{"compound": "RuCaRa2O6", "space_group": "Fm-3m", "method": "r²SCAN", "real permittivity ε′ at 633 nm": 6.8, "Im(ε) at 633 nm": 3.6}
{"compound": "Sn6CaSr", "space_group": "R-3m", "method": "r²SCAN", "real permittivity ε′ at 633 nm": -18, "Im(ε) at 633 nm": 30}
{"compound": "In3AuNi2Mg3", "space_group": "P-62m", "method": "r²SCAN", "real permittivity ε′ at 633 nm": -0.82, "Im(ε) at 633 nm": 23}
{"compound": "Mo4Ta3Ti2", "space_group": "P-3m1", "method": "r²SCAN", "real permittivity ε′ at 633 nm": -1.3, "Im(ε) at 633 nm": 21}
{"compound": "SnIn4Mg4", "space_group": "I4/mmm", "method": "r²SCAN", "real permittivity ε′ at 633 nm": -34, "Im(ε) at 633 nm": 26}
{"compound": "ScC", "space_group": "Pnma", "method": "r²SCAN", "real permittivity ε′ at 633 nm": 5.0, "Im(ε) at 633 nm": 7.0}
{"compound": "Ga3PdSc3Si2", "space_group": "P-62m", "method": "r²SCAN", "real permittivity ε′ at 633 nm": 11, "Im(ε) at 633 nm": 23}
{"compound": "YAgZn", "space_group": "P63/mmc", "method": "r²SCAN", "real permittivity ε′ at 633 nm": -12, "Im(ε) at 633 nm": 9.3}
{"compound": "SnY4TeSe2", "space_group": "P2/m", "method": "r2SCAN+rVV10", "real permittivity ε′ at 633 nm": 3.8, "Im(ε) at 633 nm": 8.1}
{"compound": "Ba2AuGa7", "space_group": "P-4m2", "method": "r²SCAN", "real permittivity ε′ at 633 nm": -3.0, "Im(ε) at 633 nm": 24}
{"compound": "CuRh4Ni4", "space_group": "I4/mmm", "method": "r²SCAN", "real permittivity ε′ at 633 nm": -19, "Im(ε) at 633 nm": 29}
{"compound": "Ca2PtP", "space_group": "Amm2", "method": "r²SCAN", "real permittivity ε′ at 633 nm": 8.6, "Im(ε) at 633 nm": 12}
{"compound": "Ca2N", "space_group": "P-3m1", "method": "r2SCAN+rVV10", "real permittivity ε′ at 633 nm": 5.6, "Im(ε) at 633 nm": 1.4}
{"compound": "NbSc2N3", "space_group": "Pnma", "method": "r²SCAN", "real permittivity ε′ at 633 nm": -5.9, "Im(ε) at 633 nm": 3.0}
{"compound": "InZnSr", "space_group": "C2/m", "method": "r²SCAN", "real permittivity ε′ at 633 nm": -4.9, "Im(ε) at 633 nm": 25}
{"compound": "Mo3WVTa", "space_group": "P2_1/m", "method": "r²SCAN", "real permittivity ε′ at 633 nm": -1.6, "Im(ε) at 633 nm": 27}